{"compound": "monoclinic AgSeF5", "space_group": "Cc", "method": "r2SCAN shifted to the HSE06 gap", "refractive index at 589 nm (at 30° from c)": 1.56, "refractive index at 589 nm (along b)": 1.71, "refractive index at 589 nm (at 45° from a)": 1.71}
{"compound": "orthorhombic Li4Br3F", "space_group": "Pmn21", "method": "r2SCAN shifted to the HSE06 gap", "refractive index at 589 nm (along a)": 1.67, "refractive index at 589 nm (along b)": 1.68, "refractive index at 589 nm (along c)": 1.69}
{"compound": "orthorhombic C3H7N2NaO5", "space_group": "P212121", "method": "r2SCAN+rVV10 shifted to the HSE06 gap", "refractive index at 589 nm (along a)": 1.63, "refractive index at 589 nm (along b)": 1.60, "refractive index at 589 nm (along c)": 1.55}
{"compound": "C11H15BF2", "space_group": "P-1", "method": "r2SCAN+rVV10 shifted to the HSE06 gap", "refractive index at 589 nm (at 50° from a)": 1.55, "refractive index at 589 nm (at 8° from b)": 1.84, "refractive index at 589 nm (at 44° from a)": 1.85}